## SrLa₂PbO₆ in R3̄, no. 148
r2SCAN+rVV10 results
volume per atom: 16 Å³/atom

## Mg₂Zn₆S₅Se₃ in P3m1, no. 156
r2SCAN results
volume per atom: 22 Å³/atom

## MgBeSi₂P₄ in I4̄, no. 82
LDA results
volume per atom: 18 Å³/atom

## Ba₃SrAg₄P₂As₂ in Cm, no. 8
PBEsol results
volume per atom: 25 Å³/atom

## MgZn₅O₆ in P3̄m1, no. 164, uniaxial strain ε = +0.5% along [0001]
PBEsol results
volume per atom: 10 Å³/atom

## BaHfSiO₅ in C2/c, no. 15
MACE-MPA-0 (machine-learned potential) results
volume per atom: 15 Å³/atom

## LaZnGe in P6/mmm
r2SCAN results
volume per atom: 23 Å³/atom

## CsScSTe in R3m, no. 160
TM results
volume per atom: 30 Å³/atom

## Sc₂TiMnAu₈ in I4/mmm, no. 139
PET-OMat-S (machine-learned potential) results
volume per atom: 18 Å³/atom

## ZnC4H4S4 in C2
r2SCAN results
volume per atom: 17 Å³/atom

## CsKPdGe₂ in P6̄m2, no. 187, (101̄0)-plane biaxial strain: +2%
PBEsol results
volume per atom: 42 Å³/atom

## BaCdOSe in P6₃mc, no. 186
MS1 results
volume per atom: 26 Å³/atom

## NaAgC₂ in P4/mmm, no. 123
r2SCAN results
volume per atom: 18 Å³/atom

## ordered Mg₀.₇₅Zn₀.₂₅Se in Amm2, no. 38
PBEsol results
volume per atom: 26 Å³/atom

## Ta₂W₂MoN₅ in P3m1, no. 156, uniaxial strain ε = +1.6% along [0001]
r2SCAN results
volume per atom: 10 Å³/atom

## TiAgAl₃ in P3m1, no. 156
PET-MAD-S 1.6 (machine-learned potential) results
volume per atom: 18 Å³/atom